{"compound": "MgRhIn2", "space_group": "Cmcm", "method": "r2SCAN meta-GGA", "ε1 at 633 nm": -3.9, "ε2 at 633 nm": 14}
{"compound": "IrCuSn4", "space_group": "I41/amd", "method": "r2SCAN meta-GGA", "ε1 at 633 nm": -6.8, "ε2 at 633 nm": 33}
{"compound": "LaNiZn", "space_group": "C2/m", "method": "r2SCAN meta-GGA", "ε1 at 633 nm": -2.8, "ε2 at 633 nm": 20}
{"compound": "La4Cu2Ag5", "space_group": "P2/m", "method": "r2SCAN meta-GGA", "ε1 at 633 nm": -6.6, "ε2 at 633 nm": 11}
{"compound": "ZrTa2Te6", "space_group": "C2/m", "method": "r2SCAN+rVV10", "ε1 at 633 nm": 2.5, "ε2 at 633 nm": 6.0}
{"compound": "Ti3In", "space_group": "Pm-3n", "method": "r2SCAN meta-GGA", "ε1 at 633 nm": -6.5, "ε2 at 633 nm": 23}
{"compound": "Zr5Ni", "space_group": "Cm", "method": "r2SCAN meta-GGA", "ε1 at 633 nm": -4.0, "ε2 at 633 nm": 23}
{"compound": "Ni2RhPt", "space_group": "P4/mmm", "method": "r2SCAN meta-GGA", "ε1 at 633 nm": -18, "ε2 at 633 nm": 26}
{"compound": "YAcCo4B4", "space_group": "P4/mmm", "method": "r2SCAN meta-GGA", "ε1 at 633 nm": 0.39, "ε2 at 633 nm": 16}
{"compound": "MgZn5Ga6", "space_group": "P2/m", "method": "r2SCAN meta-GGA", "ε1 at 633 nm": -45, "ε2 at 633 nm": 29}
{"compound": "V3Mo8", "space_group": "C2/m", "method": "r2SCAN meta-GGA", "ε1 at 633 nm": -0.27, "ε2 at 633 nm": 28}
{"compound": "ScRuSi", "space_group": "Pnma", "method": "r2SCAN meta-GGA", "ε1 at 633 nm": 5.8, "ε2 at 633 nm": 20}
{"compound": "Mg3Ag2Al", "space_group": "P4/mmm", "method": "r2SCAN meta-GGA", "ε1 at 633 nm": -34, "ε2 at 633 nm": 21}
{"compound": "ordered NbSe0.5S1.5", "space_group": "P3m1", "method": "r2SCAN+rVV10", "ε1 at 633 nm": 10, "ε2 at 633 nm": 6.1}
{"compound": "ScNiRhZn", "space_group": "F-43m", "method": "r2SCAN meta-GGA", "ε1 at 633 nm": -2.9, "ε2 at 633 nm": 15}
{"compound": "BaLa2Ga6", "space_group": "P6/mmm", "method": "r2SCAN meta-GGA", "ε1 at 633 nm": 4.9, "ε2 at 633 nm": 11}
{"compound": "ordered Hf0.5Zr1.5GeC", "space_group": "P3m1", "method": "r2SCAN meta-GGA", "ε1 at 633 nm": 3.5, "ε2 at 633 nm": 21}
{"compound": "Ta2Ge", "space_group": "Pnma", "method": "r2SCAN meta-GGA", "ε1 at 633 nm": 3.2, "ε2 at 633 nm": 24}
{"compound": "Mn5B6", "space_group": "Cmmm", "method": "r2SCAN meta-GGA", "ε1 at 633 nm": 1.2, "ε2 at 633 nm": 20}
{"compound": "LaPt2Zn", "space_group": "Pmmn", "method": "r2SCAN meta-GGA", "ε1 at 633 nm": -3.1, "ε2 at 633 nm": 21}
{"compound": "LuPdZn", "space_group": "P-62m", "method": "r2SCAN meta-GGA", "ε1 at 633 nm": -9.8, "ε2 at 633 nm": 12}
{"compound": "Ca5Pd2In", "space_group": "I4/mcm", "method": "r2SCAN meta-GGA", "ε1 at 633 nm": -8.8, "ε2 at 633 nm": 12}
{"compound": "SrIrAs", "space_group": "P213", "method": "r2SCAN meta-GGA", "ε1 at 633 nm": 9.3, "ε2 at 633 nm": 14}
{"compound": "YbPb2P2", "space_group": "R-3m", "method": "r2SCAN+rVV10", "ε1 at 633 nm": 14, "ε2 at 633 nm": 11}
{"compound": "Sr4As3", "space_group": "I-43d", "method": "r2SCAN+rVV10", "ε1 at 633 nm": 5.4, "ε2 at 633 nm": 0.20}
{"compound": "TaNb2Ge", "space_group": "I-4", "method": "r2SCAN meta-GGA", "ε1 at 633 nm": 1.4, "ε2 at 633 nm": 25}
{"compound": "Sn2TaNbSe4", "space_group": "P-6m2", "method": "r2SCAN meta-GGA", "ε1 at 633 nm": 0.98, "ε2 at 633 nm": 11}
{"compound": "Pd3AgAu4", "space_group": "C2/m", "method": "r2SCAN meta-GGA", "ε1 at 633 nm": -7.5, "ε2 at 633 nm": 16}
{"compound": "YSc2Ru2", "space_group": "P4/mbm", "method": "r2SCAN meta-GGA", "ε1 at 633 nm": 0.74, "ε2 at 633 nm": 23}
{"compound": "La2MgZrO", "space_group": "P4/mmm", "method": "r2SCAN meta-GGA", "ε1 at 633 nm": 1.4, "ε2 at 633 nm": 24}
{"compound": "Ba2LaIn3", "space_group": "Cmmm", "method": "r2SCAN meta-GGA", "ε1 at 633 nm": -8.4, "ε2 at 633 nm": 20}
{"compound": "Y2ScGe2", "space_group": "P4/mbm", "method": "r2SCAN meta-GGA", "ε1 at 633 nm": 8.2, "ε2 at 633 nm": 16}